DFT results

1. bare Ir(111), ordered monolayer of the phosphonic acid C10H6F17O3P (R-PO(OH)2 → RPO3H* + ½ H2, R = 1H,1H,2H,2H-perfluorodecyl), 2.24 molecules per nm², 1 per cell: rev-vdW-DF2 (remark: this kind of calculation missed its lab check) adlayer thickness from the outermost atom of the uncoated surface to that of the adsorbates, disregarding hydrogen 11.9 Å
2. bare (110)-oriented tantalum surface, ordered monolayer of the alcohol C10H5F17O (R-OH → RO* + ½ H2, R = 1H,1H,2H,2H-perfluorodecyl), 3.72 molecules per nm², 2 per cell: rev-vdW-DF2 (remark: this kind of calculation missed its lab check) adlayer thickness from the outermost atom of the uncoated surface to that of the adsorbates, disregarding hydrogen 14.3 Å
3. clean wz-ZnO(10$\bar{1}$0) surface, ordered monolayer of the carboxylic acid C11H5F17O2 (R-COOH → RCOO* + H*, R = 1H,1H,2H,2H-perfluorodecyl, H* on a surface anion), 2.98 molecules per nm², 1 per cell: rev-vdW-DF2 (remark: this kind of calculation missed its lab check) adlayer thickness from the outermost atom of the uncoated surface to that of the adsorbates, disregarding hydrogen 12.8 Å
4. bare (0001)-oriented ruthenium surface, ordered monolayer of the alkyne C12H5F17 (R-C≡CH → RCC* + ½ H2, R = 1H,1H,2H,2H-perfluorodecyl), 2.27 molecules per nm², 1 per cell: rev-vdW-DF2 (remark: this kind of calculation missed its lab check) adlayer thickness from the outermost atom of the uncoated surface to that of the adsorbates, disregarding hydrogen 11.3 Å
5. clean rutile TiO$_2$(110), ordered monolayer of the phosphonic acid C11H26NO3P (R-PO(OH)2 → RPO3H* + H*, R = 11-aminoundecyl, H* on a surface anion), 2.61 molecules per nm², 1 per cell: rev-vdW-DF2 (remark: this kind of calculation missed its lab check; sensitive to the slab's thickness) adlayer thickness from the outermost atom of the uncoated surface to that of the adsorbates, disregarding hydrogen 8.9 Å
6. clean rutile GeO$_2$(110), ordered monolayer of the carboxylic acid C9H18O2 (R-COOH → RCOO* + H*, R = octyl, H* on a surface anion), 3.74 molecules per nm², 2 per cell: rev-vdW-DF2 (remark: this kind of calculation missed its lab check; sensitive to the slab's thickness) adlayer thickness from the outermost atom of the uncoated surface to that of the adsorbates, disregarding hydrogen 8.2 Å
7. unfunctionalized NiAl(110), ordered monolayer of the thiol C12H23F3S (R-SH → RS* + ½ H2, R = 12,12,12-trifluorododecyl), 2.89 molecules per nm², 1 per cell: rev-vdW-DF2 (remark: this kind of calculation missed its lab check) adlayer thickness from the outermost atom of the uncoated surface to that of the adsorbates, disregarding hydrogen 10.4 Å
8. bare Pt(111), ordered monolayer of the phosphonic acid C2H7O3P (R-PO(OH)2 → RPO3H* + ½ H2, R = ethyl), 4.28 molecules per nm², 2 per cell: rev-vdW-DF2 (remark: this kind of calculation missed its lab check) adlayer thickness from the outermost atom of the uncoated surface to that of the adsorbates, disregarding hydrogen 4.9 Å
9. bare (111)-oriented rhodium surface, ordered monolayer of the phosphonic acid C12H24F3O3P (R-PO(OH)2 → RPO3H* + ½ H2, R = 12,12,12-trifluorododecyl), 3.22 molecules per nm², 1 per cell: rev-vdW-DF2 (remark: this kind of calculation missed its lab check) adlayer thickness from the outermost atom of the uncoated surface to that of the adsorbates, disregarding hydrogen 13.8 Å
10. bare Ni(111), ordered monolayer of the thiol C10H5F17S (R-SH → RS* + ½ H2, R = 1H,1H,2H,2H-perfluorodecyl), 2.75 molecules per nm², 1 per cell: rev-vdW-DF2 (remark: this kind of calculation missed its lab check) adlayer thickness from the outermost atom of the uncoated surface to that of the adsorbates, disregarding hydrogen 11.9 Å
11. unfunctionalized MgO(100), ordered monolayer of the thiol C6H6S (R-SH → RS* + H*, R = phenyl, H* on a surface anion), 3.79 molecules per nm², 2 per cell: rev-vdW-DF2 (remark: this kind of calculation missed its lab check; protons moved, so the layer isn't quite the equation's product) adlayer thickness from the outermost atom of the uncoated surface to that of the adsorbates, disregarding hydrogen 6.0 Å
12. bare (0001)-oriented titanium surface, ordered monolayer of the carboxylic acid C13H26O2 (R-COOH → RCOO* + ½ H2, R = dodecyl), 5.39 molecules per nm², 2 per cell: rev-vdW-DF2 (remark: this kind of calculation missed its lab check; r2SCAN+rVV10's magnetism here may be an artefact; a carboxylate has bent over, and binds through its carbon too; without spin, though the layer may be magnetic) adlayer thickness from the outermost atom of the uncoated surface to that of the adsorbates, disregarding hydrogen 15.3 Å
13. unfunctionalized AlN(10$\bar{1}$0), ordered monolayer of the thiol C4H10S (R-SH → RS* + H*, R = butyl, H* on a surface anion), 2.59 molecules per nm², 2 per cell: rev-vdW-DF2 (remark: this kind of calculation missed its lab check) adlayer thickness from the outermost atom of the uncoated surface to that of the adsorbates, disregarding hydrogen 5.3 Å
14. bare (111)-oriented aluminum surface, ordered monolayer of the phosphonic acid C6H2F5O3P (R-PO(OH)2 → RPO3H* + ½ H2, R = pentafluorophenyl), 4.15 molecules per nm², 2 per cell: rev-vdW-DF2 (remark: this kind of calculation missed its lab check) adlayer thickness from the outermost atom of the uncoated surface to that of the adsorbates, disregarding hydrogen 8.5 Å
15. bare (100)-oriented copper surface, ordered monolayer of the carboxylic acid C7HF5O2 (R-COOH → RCOO* + ½ H2, R = pentafluorophenyl), 2.63 molecules per nm², 1 per cell: rev-vdW-DF2 (remark: this kind of calculation missed its lab check) adlayer thickness from the outermost atom of the uncoated surface to that of the adsorbates, disregarding hydrogen 5.6 Å
16. bare Ag(111), ordered monolayer of the phosphonic acid C6H7O3P (R-PO(OH)2 → RPO3* + H2, R = phenyl), 3.47 molecules per nm², 1 per cell: rev-vdW-DF2 (remark: this kind of calculation missed its lab check) adlayer thickness from the outermost atom of the uncoated surface to that of the adsorbates, disregarding hydrogen 7.1 Å